monoclinic Al2GaN3 (Cm) / GGA-PBEsol / lattice constant a 16.28 Å / lattice constant b 3.135 Å / lattice constant c 5.061 Å
triclinic Ge2Si3 (P-1), In_Ge (next to 2 Ge and 2 Si), 1 in 16 / r²SCAN / lattice constant a 3.914 Å / lattice constant b 5.556 Å / lattice constant c 10.38 Å / mean distance from the doped site to its 4 nearest neighbours 2.554 Å / change in volume per atom 1.113 %
rhombohedral Al3InO6 (R3), Hg_Al (site 2 of 3), 1 in 12 / GGA-PBE / lattice constant a 5.062 Å / lattice constant c 13.76 Å / mean distance from the doped site to its 6 nearest neighbours 2.279 Å / change in volume per atom 4.572 %
Ag / GGA-PBE / lattice constant a 4.147 Å / density 10.04 g/cm³ / mean distance to the nearest neighbour 2.932 Å / mean distance from Ag to its 12 nearest neighbours 2.932 Å; vs observed: a = 4.09 Å (fcc), density 10.49 g/cm³ (at STP)
InAlP2 (P3m1), Hg substituting for Al, 1 in 9 / GGA-PBEsol / lattice constant a 4.009 Å / lattice constant c 6.606 Å / mean distance from the doped site to its 4 nearest neighbours 2.532 Å / change in volume per atom 0.807 %
hexagonal C2SiTa3 (P6_3/mmc), B_C, 6.25% B / r²SCAN / lattice constant a 3.172 Å / lattice constant c 17.67 Å / mean distance from the doped site to its 6 nearest neighbours 2.239 Å / change in volume per atom 0.344 %
tetragonal Cu2LiP2 (I4/mmm), S_P, 25% S / GGA-PBE / lattice constant a 3.962 Å / lattice constant c 9.593 Å / mean distance from the doped site to its 5 nearest neighbours 2.425 Å / change in volume per atom 3.037 %
orthorhombic Ge2HfO8Si (Cmmm), N_O (next to 2 Ge and 1 Hf), 6.25% N / GGA-PBEsol / lattice constant a 6.226 Å / lattice constant b 6.432 Å / lattice constant c 5.884 Å / mean distance from the doped site to its 3 nearest neighbours 1.987 Å / change in volume per atom 0.712 %
WMoC (P3m1) / GGA-PBEsol / lattice constant a 3.030 Å / lattice constant c 4.635 Å / density 13.15 g/cm³ / mean distance to the nearest neighbour 2.106 Å / shortest distance between two atoms 2.106 Å
GaSb, (110) film, about 11 Å thick / GGA-PBE / lattice constant a 4.392 Å / lattice constant b 6.211 Å / mean distance to the nearest neighbour 2.677 Å / height between the outermost atoms 9.319 Å
rhombohedral CoNiSi4 (R-3m) / GGA-PBEsol / lattice constant a 3.769 Å / lattice constant c 18.51 Å
Si4GeC3 (P-43m), Al substituting for Si, 1 in 16 / GGA-PBE / lattice constant a 4.707 Å / mean distance from the doped site to its 4 nearest neighbours 2.148 Å / change in volume per atom 0.511 %
monoclinic Ge5N8Si (Pm), Bi_Ge (site 2 of 5), 1 in 10 / GGA-PBEsol / lattice constant a 8.116 Å / lattice constant b 3.105 Å / lattice constant c 7.959 Å / mean distance from the doped site to its 4 nearest neighbours 2.140 Å / change in volume per atom 3.505 %
orthorhombic As3GaIn2 (Imm2), Ge_As (next to 2 Ga and 2 In), 1 in 15 / r²SCAN / lattice constant a 4.202 Å / lattice constant b 12.61 Å / lattice constant c 5.999 Å / mean distance from the doped site to its 4 nearest neighbours 2.535 Å / change in volume per atom 0.077 %
orthorhombic O10Ta3V (Amm2), Hf_Ta (site 3 of 3), 1 in 9 / r²SCAN / lattice constant a 7.039 Å / lattice constant b 7.100 Å / lattice constant c 9.310 Å / mean distance from the doped site to its 5 nearest neighbours 2.010 Å / change in volume per atom 2.316 %
tetragonal F2Sn (P4_12_12), Ge_Sn, 1 in 8 / GGA-PBE / lattice constant a 5.232 Å / lattice constant c 8.431 Å / mean distance from the doped site to its 4 nearest neighbours 2.084 Å / change in volume per atom -0.896 %
hematite (Fe2O3) / r²SCAN / lattice constant a 5.094 Å / lattice constant c 13.77 Å / density 5.143 g/cm³ / mean distance to the nearest neighbour 1.966 Å / shortest distance between two atoms 1.966 Å; vs observed: a = 5.03, c = 13.75 Å (hematite, XRD database card), density 5.2 g/cm³ (haematite)
cotunnite-type BaH2, Ca_Ba, 1 in 8 / r²SCAN / lattice constant a 6.655 Å / lattice constant b 4.121 Å / lattice constant c 7.691 Å / mean distance from the doped site to its 9 nearest neighbours 2.642 Å / change in volume per atom -4.636 %
trigonal Mo4SSe3Te4 (P3m1), Sb_Mo (next to 6 Te), 1 in 16 / r²SCAN+rVV10 / lattice constant a 3.408 Å / lattice constant c 27.64 Å / change in volume per atom 2.181 %
cubic Ni2SiTa3 (Fd-3m) / GGA-PBEsol / lattice constant a 11.07 Å
24R-CSi, In_Si (site 7 of 8), 4.17% In / GGA-PBE / lattice constant a 3.114 Å / lattice constant c 61.23 Å / mean distance from the doped site to its 4 nearest neighbours 2.149 Å / change in volume per atom 2.068 %
HgZn2S2Se (P3m1), Ga substituting for Hg (next to 1 S and 3 Se), 1 in 6 / GGA-PBE / lattice constant a 3.992 Å / lattice constant c 20.24 Å / mean distance from the doped site to its 4 nearest neighbours 2.475 Å / change in volume per atom -0.537 %
tetragonal C2HfZr (P4/mmm), N_C (next to 2 Hf and 4 Zr), 1 in 16 / r²SCAN / lattice constant a 3.300 Å / lattice constant c 4.666 Å / mean distance from the doped site to its 6 nearest neighbours 2.337 Å / change in volume per atom -0.456 %
orthorhombic GePd2Si (Pmma) / GGA-PBE / lattice constant a 4.899 Å / lattice constant b 4.900 Å / lattice constant c 5.114 Å / density 8.484 g/cm³ / mean distance to the nearest neighbour 2.550 Å / shortest distance between two atoms 2.543 Å
Mg3S2Se (C2/m), As substituting for S, under +2% of biaxial strain in the (11-20) plane ({110} on the underlying cubic axes), 1 in 8 / LDA / lattice constant a 6.523 Å / lattice constant b 3.658 Å / lattice constant c 9.226 Å / mean distance from the doped site to its 6 nearest neighbours 2.657 Å / change in volume per atom 0.143 %
Sr2NCl (R-3m), O substituting for N, under +1% of biaxial strain in the (0001) plane, 1 in 7 / GGA-PBEsol / lattice constant a 3.892 Å / lattice constant c 20.55 Å / mean distance from the doped site to its 6 nearest neighbours 2.639 Å / change in volume per atom -1.023 %
theta-TaN (P-6m2), O substituting for N, 12.5% O / GGA-PBEsol / lattice constant a 2.926 Å / lattice constant c 2.883 Å / mean distance from the doped site to its 6 nearest neighbours 2.241 Å / change in volume per atom 0.299 %
hexagonal Br2PPb2Rb (P-6m2), S_P, 1 in 4 / r²SCAN / lattice constant a 4.251 Å / lattice constant c 12.56 Å / mean distance from the doped site to its 6 nearest neighbours 3.046 Å / change in volume per atom 0.366 %
Ga4Te3Se (P-3m1), Sb substituting for Te (site 3 of 3), 1 in 18 / r²SCAN+D3(BJ) / lattice constant a 4.007 Å / lattice constant c 33.01 Å / mean distance from the doped site to its 3 nearest neighbours 2.587 Å / change in volume per atom -0.901 %
rhombohedral Ni6Pt (R-3m), Pd_Ni (site 3 of 3), 16.7% Pd / GGA-PBEsol / lattice constant a 2.596 Å / lattice constant c 42.94 Å / mean distance from the doped site to its 12 nearest neighbours 2.604 Å / change in volume per atom 5.442 %
tetragonal AlGeNa (P4/nmm), Bi_Ge, 1 in 8 / GGA-PBE / lattice constant a 4.269 Å / lattice constant c 7.453 Å / mean distance from the doped site to its 4 nearest neighbours 2.903 Å / change in volume per atom 3.837 %
monoclinic GeHfO4 (P2/c) / GGA-PBEsol / lattice constant a 5.443 Å / lattice constant b 5.468 Å / lattice constant c 5.616 Å / density 7.125 g/cm³ / mean distance to the nearest neighbour 1.923 Å / β of the conventional cell 118.5 °